Calculated properties

## C10H14N2O8P2Zn2 (P2_1/c), (1 0 -2) face, terminated by H over O, PO (out of CPO), Zn (out of ZnH) and 2 O, from the bulk band edges
DFT-HSE06 results
IP: 8.36 eV

## Sr2MnTeO6 (I4/m), (0 0 1) face, terminated by half a layer of Sr over O, from the bulk band edges
r2SCAN+U results
IP: 3.14 eV

## ordered Hg0.5Cd0.5Te (Pmn2_1), (0 1 0) face, terminated by half a layer of HgTe over CdTe, from the bulk band edges
DFT-HSE06 results
IP: 5.77 eV

## ordered AgGaTe1.5Se0.5 (C2), (0 0 1) face, terminated by Ag over Te, from the bulk band edges
r2SCAN+rVV10 results
IP: 5.08 eV

## CuZn(OH)3Cl (P2_1/m), (0 0 1) face, terminated by Cl over 3 H, from the bulk band edges
r2SCAN+rVV10 results
IP: 5.51 eV

## Sr2BN2I (P2_1/m), (0 0 1) face, terminated by N over B, from the bulk band edges
DFT-HSE06 results
IP: 5.09 eV

## SmMg2H7 (P4_12_12), (0 0 1) face, terminated by H over half a layer of H, Mg and SmH3, from the bulk band edges
DFT-r2SCAN results
remark: 4f levels left out
IP: 6.04 eV

## PrY3S6 (P21/m), (100) surface, ending in S over Y, from the bulk band edges
DFT-r2SCAN results
remark: 4f levels left out
IP: 5.31 eV

## Ba3Ga4O9 (P-1), (0 1 0) face, terminated by O over 2 Ga, from the bulk band edges
DFT-r2SCAN results
IP: 6.05 eV

## K2Ni(H2P2O7)2·2H2O (P-1), (001) surface, ending in O over H, O and HO, from the bulk band edges
DFT-HSE06 results
IP: 8.20 eV

## C30H28CuN8O6S2 (P-1), (0 1 0) face, terminated by S over C, N, H (out of H2N), Cu, C, HN (out of H2N) and C, from the bulk band edges
DFT-HSE06 results
IP: 7.26 eV

## SrVHTeO6 (P2_1/c), (0 0 1) face, terminated by H over O (out of TeO), O, O, Te (out of TeO) and VO, from the bulk band edges
DFT-r2SCAN results
IP: 7.15 eV

## Cr2P5O16 (P2/c), (1 0 0) face, terminated by half a layer of O over half a layer of O and O, from the bulk band edges
DFT-HSE06 results
IP: 9.17 eV

## FeO (C2/c), (111) surface, ending in O over 2 Fe, from the bulk band edges
DFT-HSE06 results
IP: 4.04 eV

## Ba2Sc2O5 (Pbam), (1 1 0) face, terminated by O over BaSc, from the bulk band edges
DFT-HSE06 results
IP: 5.08 eV

## Y2AlF9 (P-3m1), (0001) face, terminated by half a layer of F over Al, from the bulk band edges
DFT-HSE06 results
IP: 12.61 eV

## barium monofluorophosphate (BaPO3F) (P2_1/c), (1 1 0) face, terminated by F over O and O, from the bulk band edges
DFT-r2SCAN results
IP: 7.17 eV

## ordered ZnTe0.75Se0.25 (P-43m), (1 0 0) face, terminated by half a layer of Zn over 2 Te, from the bulk band edges
r2SCAN+rVV10 results
IP: 5.20 eV

## In2Nb3F9 (C2/m), (1 1 0) face, terminated by InF over F, from the bulk band edges
DFT-r2SCAN results
IP: 4.42 eV

## vanadium oxydifluoride (VOF2) (P1), (0 1 0) face, terminated by F over F and V2OF, from the bulk band edges
DFT-HSE06 results
IP: 7.88 eV

## MgV2O6 (Amm2), (100) surface, ending in half a plane of VO over 2 O, from the bulk band edges
DFT-r2SCAN results
IP: 8.38 eV

## wurtzite-stannite copper cadmium germanium sulfide, (1 1 0) face, terminated by CdS over CuS, from the bulk band edges
DFT-HSE06 results
IP: 5.50 eV

## magnesium dimolybdate (MgMo2O7) (P2_1/c), (1 1 -2) face, terminated by O (out of 3 O) over O (out of MoO2), half a layer of O, O, MoO (out of MoO2), MoO, 2 O (out of 3 O) and MgO, from the bulk band edges
DFT-HSE06 results
IP: 10.04 eV

## Bi5Nb3O15 (Pnc2), (010) surface, ending in O over half a plane of O and O, from the bulk band edges
DFT-HSE06 results
IP: 7.51 eV

## wurtz-stannite AgCd2GaSe4 (Pmn21), (110) surface, ending in Ag over Se, from the bulk band edges
r2SCAN+rVV10 results
IP: 5.78 eV

## ordered In0.5Ga0.5N (I-42d), (1 0 1) face, terminated by half a layer of N over In, from the bulk band edges
DFT-r2SCAN results
IP: 5.59 eV

## InAl7N8 (Cm), (001) surface, ending in InAlN2 over Al2N2, from the bulk band edges
DFT-r2SCAN results
IP: 5.55 eV

## CaZrO3 (R-3c), (10-11) surface, ending in CaO over O, from the bulk band edges
DFT-HSE06 results
IP: 7.05 eV

## In2O(PO4) (P-1), (0 1 -1) face, terminated by O over O, from the bulk band edges
DFT-r2SCAN results
IP: 6.89 eV

## CaSn4Te5 (I4/mmm), (1 1 0) face, terminated by CaSn4Te5 over CaSn4Te5, from the bulk band edges
DFT-HSE06 results
IP: 4.01 eV

## Mg(VO)2(PO4)2 (P2_1/c), (0 1 1) face, terminated by O over half a layer of Mg and VO, from the bulk band edges
r2SCAN+U results
IP: 6.77 eV

## Zn3BeS4 (I-42m), (001) surface, ending in half a plane of Zn over 2 S, from the bulk band edges
DFT-HSE06 results
IP: 6.18 eV